Q: What does HSE06 hybrid DFT give for SrAsH (space group R3m, No. 160) (same cell size and shape as SrPH)?
A: The calculated Eg is 1.2 eV.

Q: What does DFT (PBEsol) give for RbKCd2As2 (space group P-3m1) (remark: without LO-TO splitting)?
A: The maximum zone-center phonon frequency (no LO-TO splitting) is 192 cm^-1.

Task: estimate the DFT (PBEsol) result for NbRuIrCo (space group Pmmm) (at 1.5 GPa).
Answer: mean atomic volume 13 Å^3/atom

Task: estimate the HSE06 hybrid DFT result for Ti2Sn (space group I4/mmm) (remark: without LO-TO splitting).
Answer: maximum zone-center phonon frequency (no LO-TO splitting) 282 cm^-1